Simulation summary

Mg$_{2}$Pd$_{3}$Zn$_{3}$ (Pmmm) by r2SCAN -> width of hyperbolic range 0.00 eV, mean interband ε2 from 800 to 2500 nm 27
Sr$_{3}$Ag$_{2}$In (P4/mmm) by r2SCAN -> width of hyperbolic range 0.00 eV, mean interband ε2 from 800 to 2500 nm 22
Ca2Cu4Ga3Ge (P-4m2) by r2SCAN -> width of hyperbolic range 0.00 eV, mean interband ε2 from 800 to 2500 nm 47
SrPd2GaGe (P4/nmm) by r2SCAN -> width of hyperbolic range 0.00 eV, mean interband ε2 from 800 to 2500 nm 35
ScPd$_{3}$Al$_{2}$ (P4/mmm) by r2SCAN -> width of hyperbolic range 0.00 eV, mean interband ε2 from 800 to 2500 nm 30
CaPt$_{5}$Sn$_{2}$ (Immm) by r2SCAN -> width of hyperbolic range 0.00 eV, mean interband ε2 from 800 to 2500 nm 40
Ni3Bi2 (P-3m1) by r2SCAN+rVV10 -> width of hyperbolic range 0.00 eV, mean interband ε2 from 800 to 2500 nm 36
Ba$_{2}$Au$_{6}$GaAl (C2/m) by r2SCAN -> width of hyperbolic range 0.00 eV, mean interband ε2 from 800 to 2500 nm 36